Q: What does r²SCAN + spin-orbit coupling give for ZrFeNiAl [F-43m]?
A: The iron orbital moment m_orb for S ∥ c is 0.033 μ_B and the orbital magnetic moment of iron with spins along the a axis is 0.035 μ_B.

Q: What does HSE06 give for Ba2CaNbO6 [No. 225]?
A: The theoretical energy gap is 0.19 eV.

Task: estimate the HSE06 + spin-orbit coupling result for Bi6GeSe10 [No. 166].
Answer: undoped electrical conductivity over relaxation time along the c axis at room temperature 0.0039 ×10¹⁸ per Ω m s

Q: What does r2SCAN give for LaRhIrGe2 [No. 129]?
A: The Ir-site Vzz is -3.98 ×10²¹ V/m², the EFG asymmetry parameter η at the Ir site is 0.00, the magnitude of CQ(Ir) is 78.5 MHz and the highest NQR transition frequency for Ir is 39.3 MHz.

Task: estimate the r2SCAN result for PrAu3Al7 [No. 167].
Answer: Au-site Vzz -6.50 ×10²¹ V/m², EFG asymmetry parameter η at the Au site 0.78, magnitude of CQ(Au) 85.9 MHz and highest NQR transition frequency for Au 47.1 MHz

Q: What does r2SCAN give for RhIr2Pt2 [No. 12]?
A: The Pt-site Vzz is 0.39 ×10²¹ V/m² and the EFG asymmetry parameter η at the Pt site is 0.04.

Task: estimate the r2SCAN result for BaIrSnGe [No. 129].
Answer: magnitude of CQ(Ir) 267 MHz and highest NQR transition frequency for Ir 133 MHz

Q: What does r2SCAN give for Y2PtAl3 [P63/mmc]?
A: The Pt-site Vzz is 3.31 ×10²¹ V/m² and the EFG asymmetry parameter η at the Pt site is 0.00.

Q: What does r²SCAN + spin-orbit coupling give for electrons in LaAuSb [P63/mmc] (remark: The undoped crystal's own electrons and holes change the coefficient by 10 μV/K or more up to 10²⁰ per cm³ at 300 K, up to 10²⁰ at 600 K and up to 10²⁰ at 900 K, and the second set's often at heavier doping and lower temperature too. Those values, of which some even have their sign reversed, hang on the overlap, and on giving electrons and holes the same relaxation time. r2SCAN can close a real gap)?
A: The Seebeck coefficient S at room temperature and doping concentration 1e+18 cm⁻³ is 35 μV K⁻¹, the Seebeck coefficient S at room temperature and doping concentration 1e+19 cm⁻³ is 30 μV K⁻¹ and the Seebeck coefficient S at room temperature and doping concentration 1e+20 cm⁻³ is -42 μV K⁻¹.

Q: What does r2SCAN give for MgTi2Co2Ir2Al [P-4m2]?
A: The magnitude of CQ(Ir) is 91.8 MHz and the highest NQR transition frequency for Ir is 50.1 MHz.

Q: What does r²SCAN shifted to the HSE06 gap give for Rb2KHg3F12 [No. 2]?
A: The RI (long-wavelength limit) is 1.69, the clamped-ion dielectric permittivity ε(∞) is 2.87, the 589 nm refractive index is 1.32, the Δn(λ → ∞) is 0.331, the birefringence (λ = 589 nm) is 0.649 and the lowest photon energy with direct absorption coefficient α_dir ≥ 1 μm⁻¹ is 1.92 eV.

Q: What does r2SCAN give for CsEu2F7 [C2/m]?
A: The 5p orbital population per Cs atom (occupied states) is 5.9, the occupied Cs 5p band center relative to the valence band maximum is -5.56 eV, the 5d orbital population per Eu atom (occupied states) is 0.9, the occupied Eu 5d band center relative to the valence band maximum is -3.34 eV, the 4f orbital population per Eu atom (occupied states) is 6.1 and the occupied Eu 4f band center relative to the valence band maximum is -0.71 eV.